First-principles data

Task: estimate the r2SCAN molecular dynamics result for the recoil ejection of GeH2 from the surface of Si0.5Ge0.5(100)-(2×1):H surface (initially one H per dimer atom) with HCl added at a coverage of 2.4 nm⁻² (recoil: 5.174 eV to whole GeH2, direction: outward normal, Ge-Ge bonds to surface: 2, depth of group's Ge below highest atom: 3.11 Å, cell: 1.22 nm², temperature: 0 K, one trajectory).
Answer: largest displacement in the slab (as the GeH2 comes clear) 1.74 Å

Q: What does PBE0-D3(BJ) give for the gas-phase reaction Pb(OMe)2 → PbH(OMe) + HCHO (remark: not checked against measurements)?
A: The reaction enthalpy at 298 K is 152.9 kJ/mol and the reaction entropy at 298 K and 1 bar is 146 J/(mol K).